yttrium iron germanide (YFeGe2) [R-3m], neutral V_Y, 32 atoms/cell by N12 (remark: not the ground state; doubtful) → total spin magnetic moment of the cell 9.444 Bohr magnetons
chromium tin selenide (Cr4SnSe8) [R-3m], neutral V_Se (site 2 of 2), 26 atoms/cell by DFT-r2SCAN → total spin magnetic moment of the cell 22.3 Bohr magnetons, largest atomic spin magnetic moment 3.230 Bohr magnetons
magnesium carbide (Mg2C3) [Pnnm], Ag_Mg, 1 out of 16 by DFT-PBEsol (remark: doubtful: the moment doesn't fit the electron count, so bands are partly filled on this k-mesh) → total spin magnetic moment of the cell 0.770 Bohr magnetons, largest atomic spin magnetic moment 0.048 Bohr magnetons
B4PAsSb2 [I-42m], neutral V_Sb, 32 atoms/cell by WC → total spin magnetic moment of the cell 1 Bohr magnetons, largest atomic spin magnetic moment 0.227 Bohr magnetons
chromium titanium hafnium nitride (Cr2TiHf2N5) [R-3m], neutral V_Ti, 40 atoms/cell by DFT-PBEsol (remark: doubtful) → total spin magnetic moment of the cell 19.78 Bohr magnetons
3R beta-CuCNS [R3m], Ge_N, 1 out of 13 by DFT-PBEsol → total spin magnetic moment of the cell 1 Bohr magnetons, largest atomic spin magnetic moment 0.113 Bohr magnetons
Na2PdCl6, neutral Na vacancy in a sheet, 36-atom cell by DFT-r2SCAN → total spin magnetic moment of the cell 1 Bohr magnetons, largest atomic spin magnetic moment 0.116 Bohr magnetons
potassium dysprosium vanadium oxide (K3DyV2O8) [P-3m1], P_O (2-fold site), x_P = 12.5% by TASK (remark: not the ground state) → total spin magnetic moment of the cell 6 Bohr magnetons, largest atomic spin magnetic moment 4.953 Bohr magnetons
ordered BiSbSe0.5Te2.5 [C2/m], Mn_Bi, 1 out of 6 by rVV10 → total spin magnetic moment of the cell 4 Bohr magnetons, largest atomic spin magnetic moment 3.934 Bohr magnetons
ordered Ge0.75Si0.25C [P-6m2], neutral Ge_i, 32 atoms/cell by r2SCAN+D3(BJ) → total spin magnetic moment of the cell 1.938 Bohr magnetons, largest atomic spin magnetic moment 0.106 Bohr magnetons
MnNi14Sn intermetallic [P4/mmm], neutral V_Ni (site 2 of 5), 32 atoms/cell by DFT-HSE06 (remark: doubtful: the cells may be in different spin or electronic states, so their differences needn't come from the stated change) → total spin magnetic moment of the cell 28.12 Bohr magnetons, largest atomic spin magnetic moment 4.054 Bohr magnetons
lithium strontium copper fluoride (LiSrCuF6) [P312], neutral V_F, 27 atoms/cell by r2SCAN+rVV10 → total spin magnetic moment of the cell 5 Bohr magnetons, largest atomic spin magnetic moment 1.240 Bohr magnetons
K2H2AlOF5 [Cmcm], Sn_Al, 1 out of 4 by PBEsol+U → total spin magnetic moment of the cell 1 Bohr magnetons, largest atomic spin magnetic moment 0.404 Bohr magnetons
P2Se [P21/m], Sb substituting for Se, 1 in 8 by r2SCAN+rVV10 → total spin magnetic moment of the cell 0.931 Bohr magnetons, largest atomic spin magnetic moment 0.229 Bohr magnetons
magnesium oxide (MgO) [P3m1], N_O (site 4 of 6), 1 out of 24 by DFT-PBEsol → total spin magnetic moment of the cell 1 Bohr magnetons, largest atomic spin magnetic moment 0.650 Bohr magnetons
KAcSeTe [R3m], I substituting for Se, 1 in 7 by DFT-PBEsol (remark: doubtful) → total spin magnetic moment of the cell 0.163 Bohr magnetons, largest atomic spin magnetic moment 0.008 Bohr magnetons